Formula  System  Theory  Remark  Quadrupole coupling eQVzz/h of ²⁷Al [MHz]  Net spin on the atom (in its Voronoi cell) [electrons]
corundum (Al2O3)  carbon-for-oxygen substitution (C_O), charge +1, spin 1/2, about C1 symmetry, nucleus: Al with 5 O at 1.85 to 2.00 Å and 1 C at 2.06 Å, 2.06 Å from the atom with the most spin  PBEsol on HSE06 geometries  this charge is never the stable one  -4.24  0.035
wurtzite AlN  arsenic-for-nitrogen substitution (As_N), charge +3, spin 1/2, about C1 symmetry, nucleus: Al with 3 N at 1.82 to 1.85 Å and 1 As at 2.51 Å, 2.51 Å from the atom with the most spin  r²SCAN on HSE06 geometries  -  20.3  0.051